Computed values

| Compound | Space group | System | Method | Remark | Result |
|---|---|---|---|---|---|
| reaction [Sb(OH)<sub>3</sub>] + C<sub>2</sub>H<sub>2</sub>O<sub>4</sub> ⇌ [Sb(C<sub>2</sub>O<sub>4</sub>)(OH)(H<sub>2</sub>O)] + H<sub>2</sub>O in aqueous solution | - | ligand, in any protonation state: oxalate | ωB97M-V/SMD//B3LYP-D4 with 12 explicit outer waters plus a DLPNO-CCSD(T) correction found without them | not checked against measurements, and ωB97M-V/SMD's mean absolute error on binding constants is 1.8 log units | log10 equilibrium constant (25 °C) 6.3 |
| loss of one I atom from adsorbed AlCl3I to the Al/Sc-terminated Al3Sc(111) surface, leaving AlCl3* and I* | - | - | harmonic transition-state theory on optB88-vdW//rev-vdW-DF2 | the same calculation in rev-vdW-DF2 missed its lab check on barriers | 200 °C forward rate constant, log10(k/s⁻¹) 10.1; 300 °C forward rate constant, log10(k/s⁻¹) 10.5; 400 °C forward rate constant, log10(k/s⁻¹) 10.8; 300 °C reverse rate constant per site at unit coverages, log10(k/s⁻¹) 4.7 |
| wurtzite AlN with Ca on 8.33% of the cation sites and Si on 8.33% of the cation sites | - | (0001) film at 0% biaxial strain, one quasi-random Al40Ca4Si4N48 cell | r²SCAN+rVV10 | not checked against measurements | longitudinal wave velocity along the c axis at constant electric displacement 10.50 km s⁻¹ |
| *Al(CH<sub>3</sub>)Cl → *Al(CH<sub>3</sub>) + *Cl on the Al/Co-terminated CoAl(110) facet | - | - | RPBE//rev-vdW-DF2 | this method puts whole depositions too far uphill | ΔE<sub>rxn</sub> (species adsorbed separately) -0.20 eV |
| the aqueous cleavage of the Si-O bond of Si(OH)2F-OSi(OH)3 (a cluster model of SiO2) by OH⁻ | - | no further explicit waters, etchant at 1 mol/L, associative path | ωB97M-V/SMD//B3LYP-D4 | this method missed its lab check; the change with temperature is unreliable; with so few waters the separated reactants lie too high, so the etchant seems too reactive | maximum Gibbs energy rise from the reactants or any minimum to a later transition state at 80 °C 38.3 kJ mol⁻¹; log10 of the pseudo-first-order Eyring rate constant per bond in s⁻¹ at 80 °C and 1 mol/L etchant 7.2 |
| Cu at the Σ7 (321)[-111] symmetric tilt grain boundary in fcc Rh | - | substituting for Rh 2.4 Å from the boundary plane, one solute atom per 0.81 nm² | r2SCAN | this method missed its lab check | energy change on moving the solute from a substitutional site in bulk Rh to the segregation site -0.11 eV |
| substitutional Al impurity at a lattice site 4.5 Å beneath the (0001) surface of Ti | - | - | r²SCAN+rVV10 on rescaled rev-vdW-DF2 geometries | the same calculation in rev-vdW-DF2 missed its lab check on pure metals; magnetic, but relaxed without spin | E<sub>sub</sub> (Al replacing Ti, solid Al and Ti as references) -1.08 eV |
| monoclinic HfO<sub>2</sub> | P2<sub>1</sub>/c, No. 14 | O-site C next to Hf-site Si, charge +1, spin 1/2, on the O site with 4 Hf at a mean 2.20 Å, about C1 symmetry, nucleus: Hf with 7 O at 2.01 to 2.37 Å, 3.37 Å from the atom with the most spin | DD-PBE0 on HSE06 geometries | this charge is never the stable one; the isotropic part lacks core polarization | A<sub>iso</sub>(¹⁷⁷Hf) 10.3 MHz; dipolar ¹⁷⁷Hf hyperfine coupling constant T (A∥ = a<sub>iso</sub> + 2T) 1.54 MHz |
| sulfur-doped InAs (F-43m) with a dopant concentration of 6.6×10²⁰ atoms/cm³ (3.7% of the arsenic replaced) | - | periodically repeated neutral impurity, at the pure host's r2SCAN+rVV10 lattice constants, SOC not included | r2SCAN | not checked against measurements; the sampled k-points may miss some valleys | Fermi energy measured from the bottom of the conduction band in the dopant-free host with as many added electrons and a uniform neutralizing background 1.343 eV |
| Al adatom on Al/Ta-terminated D022 Al3Ta(112) | - | unreconstructed | r²SCAN + transition-state theory with r²SCAN vibrations | this method missed its lab check on pure metals' adatoms; uses lower magnetic states in which it wasn't relaxed | log10 of the [11-1]-direction defect diffusion coefficient in cm²/s at 300 °C -3.9; decimal logarithm of the thickness-weighted surface mass diffusivity δD in cm³/s at 100 °C, [11-1] direction, in the stoichiometric crystal -21.1; decimal logarithm of the thickness-weighted surface mass diffusivity δD in cm³/s at 300 °C, [11-1] direction, in the stoichiometric crystal -17.1; decimal logarithm of the thickness-weighted surface mass diffusivity δD in cm³/s at 400 °C, [11-1] direction, in the stoichiometric crystal -16.1 |
| amorphous SiO2 with 4.1 OH per nm² | - | gain peak (mostly the antisymmetric C-H stretch of CH3 bonded to C) in the infrared difference spectrum (after less before, reacting groups only, field normal to the surface, 20 cm-1 line width) of the step O-H* + Hf(NEtMe)4 → O-Hf(NEtMe)3* + HNEtMe, 1.5 nm² cell | r²SCAN+rVV10 | such values missed their lab check in r2SCAN+rVV10; one small patch, and a learned potential made the glass; the product may have lower forms | harmonic frequency 3097 1/cm |
| reactant complex of the gas-phase reaction Hf(CH3O)3Cp + SiH(OSiH3)3 → Hf(Si(OSiH3)3)(CH3O)2Cp + CH3OH | - | singlet; second reactant: a molecular model of a hydride; surface modeled: silica | ωB97X-D3(BJ) | - | S − ΣS(free reactants) at 298 K, 1 bar -250.4 J/(mol K); Hf–O bond length (additional bond between the reactants) 2.27 Å; MBO of the extra Hf–O bond between the two reactants 0.31; O–Si bond length (additional bond between the reactants) 1.92 Å; MBO of the extra O–Si bond between the two reactants 0.55; Hirshfeld fragment charge (first reactant) 0.20 e |